Formula & Symmetry & Case & Functional & Remark & Result \\
\hline
WSSe & P$\bar{6}$m2 & neutral vacancy on the S sublattice (site 2 of 2), 48 atoms per supercell, pure elements as reference & r2SCAN+D3(BJ) & - & E$_{f}$ 3.9 eV \\
ordered Mg$_{2.5}$Zn$_{0.5}$Al$_{2}$N$_{4}$ & P1 & - & DFT (PBEsol) & - & hole effective mass (harmonic mean over directions) 1.805 m_e \\
AlBN$_{2}$ & P3m1 & (11$\bar{2}$0) face, d$_{slab}$ = 7.1 Å & DFT (PBE) & doubtful: it includes the strain energy of another functional's geometry & surface energy σ 1.0 J/m2 \\
CoNiSi$_{4}$ (cobalt nickel silicide) & R$\bar{3}$m & - & DFT (PBE) & - & lattice constant a 3.803 angstrom; c 18.66 angstrom \\